First-principles data

crystal  symmetry  system  method  remark  result
α-CaF$_2$  -  $\mathrm{N_{i}}$ diffusion, path: the lowest for long-range travel, charge -1  DFT-HSE06  a rival form or path lies close; not checked against measurements  migration volume (positive if pressure raises the barrier) 6.4 Å³
wurtzite ZnO  -  $\mathrm{Ni_{i}}$ diffusion, path: the lowest for long-range travel within one plane, charge +2  DFT-HSE06  a rival form or path lies close; not checked against measurements  migration volume (positive if pressure raises the barrier) 6.3 Å³
Cu2O  Pn-3m  N migration by the interstitial mechanism, path: the lowest for long-range travel, charge +1  DFT-r2SCAN  a rival form or path lies close; not checked against measurements  migration volume (positive if pressure raises the barrier) -4.3 Å³
Si2N2O  Cmc21  As migration by the interstitial mechanism, path: the lowest for long-range travel along one line, charge +1  DFT-r2SCAN  a change of spin could lower the barrier; a rival form or path lies close; not checked against measurements  migration volume (positive if pressure raises the barrier) -0.3 Å³; slope of the migration barrier with tensile biaxial strain in the (001) plane -47 meV/%; slope of the migration barrier with tensile strain under uniaxial stress along [100] -42 meV/%
cubic diamond (C)  -  interstitial vanadium diffusion, path: the lowest for long-range travel, charge +1  DFT-PBEsol  the same calculation in r2SCAN missed its lab check  migration volume (positive if pressure raises the barrier) 0.5 Å³; slope of the migration barrier with tensile biaxial strain in the (001) plane -25 meV/%; slope of the migration barrier with tensile strain under uniaxial stress along [110] (minimum over orientations) -239 meV/%; slope of the migration barrier with tensile strain under uniaxial stress along [110] (maximum over orientations) 215 meV/%
W  Im$\bar{3}$m  diffusion of the $\mathrm{Mn_{W}}$-$\mathrm{v_{W}}$ complex, path: the lowest for long-range travel  RPBE  the same calculation in PBEsol missed its lab check  migration volume (positive if pressure raises the barrier) -0.3 Å³; slope of the migration barrier with tensile biaxial strain in the (110) plane (minimum over orientations) -50 meV/%; slope of the migration barrier with tensile biaxial strain in the (110) plane (maximum over orientations) 59 meV/%; slope of the migration barrier with tensile strain under uniaxial stress along [100] (minimum over orientations) -2 meV/%; slope of the migration barrier with tensile strain under uniaxial stress along [100] (maximum over orientations) 5 meV/%
cubic Sc$_2$O$_3$  Ia$\bar{3}$  $\mathrm{La_{i}}$ diffusion, path: the lowest for long-range travel, charge +3  DFT-PBEsol  a rival form or path lies close; not checked against measurements  migration volume (positive if pressure raises the barrier) 6.6 Å³; slope of the migration barrier with tensile biaxial strain in the (001) plane (minimum over orientations) -154 meV/%; slope of the migration barrier with tensile biaxial strain in the (001) plane (maximum over orientations) -40 meV/%; slope of the migration barrier with tensile strain under uniaxial stress along [110] (minimum over orientations) -75 meV/%; slope of the migration barrier with tensile strain under uniaxial stress along [110] (maximum over orientations) 21 meV/%
argutite (GeO$_2$)  -  diffusion of the $\mathrm{S_{O}}$-$\mathrm{v_{O}}$ complex, path: the lowest for long-range travel within one plane, charge +2  DFT-PBEsol  a rival form or path lies close; not checked against measurements  migration volume (positive if pressure raises the barrier) 2.7 Å³; slope of the migration barrier with tensile biaxial strain in the (001) plane -36 meV/%; slope of the migration barrier with tensile strain under uniaxial stress along [100] (minimum over orientations) -33 meV/%; slope of the migration barrier with tensile strain under uniaxial stress along [100] (maximum over orientations) 15 meV/%
zincblende InP  F$\bar{4}$3m  $\mathrm{Cr_{i}}$ diffusion, path: the lowest for long-range travel, charge +1  DFT-HSE06  the same calculation in r2SCAN missed its lab check  migration volume (positive if pressure raises the barrier) -0.7 Å³; slope of the migration barrier with tensile biaxial strain in the (001) plane (minimum over orientations) 3 meV/%; slope of the migration barrier with tensile biaxial strain in the (001) plane (maximum over orientations) 3 meV/%; slope of the migration barrier with tensile strain under uniaxial stress along [110] (minimum over orientations) 1 meV/%; slope of the migration barrier with tensile strain under uniaxial stress along [110] (maximum over orientations) 1 meV/%
zincblende GaAs  F$\bar{4}$3m  diffusion of the $\mathrm{Fe_{Ga}}$-$\mathrm{v_{Ga}}$ complex, path: the lowest for long-range travel, charge -3  DFT-r2SCAN  this method missed its lab check  migration volume (positive if pressure raises the barrier) -0.4 Å³; slope of the migration barrier with tensile biaxial strain in the (001) plane (minimum over orientations) -27 meV/%; slope of the migration barrier with tensile biaxial strain in the (001) plane (maximum over orientations) 54 meV/%; slope of the migration barrier with tensile strain under uniaxial stress along [110] (minimum over orientations) -40 meV/%; slope of the migration barrier with tensile strain under uniaxial stress along [110] (maximum over orientations) 35 meV/%
anatase TiO$_2$  -  $\mathrm{Cr_{i}}$ diffusion, path: the lowest for long-range travel, charge +3  DFT-PBEsol  a rival form or path lies close; not checked against measurements  migration volume (positive if pressure raises the barrier) -0.2 Å³